First-principles data

Formula; Symmetry; System; Method; Remark; Formation energy E_f [eV]
TiV₂Sb; P4₂/mmc, No. 131; neutral antisite vanadium on the Ti sublattice, 32-atom host supercell, chemical potentials taken from the elemental phases; DFT-PBEsol; -; 0.15
In₄GaAl₂As₇; Cm, No. 8; neutral As vacancy defect (site 1 of 7), 42-atom host supercell, chemical potentials taken from the elemental phases; DFT-HSE06; doubtful: it includes the strain energy of another functional's geometry; 3.64
LaZrGe; P4/nmm, No. 129; neutral Zr vacancy defect, 24-atom host supercell, chemical potentials taken from the elemental phases; DFT (LDA); doubtful: it includes the strain energy of another functional's geometry; 2.00
Pt7ZnSi2; I4/mmm; neutral Zn-on-Pt antisite (12-fold site), 30-atom cell, from the pure elements; DFT-HSE06; doubtful: it includes the strain energy of another functional's geometry; -0.61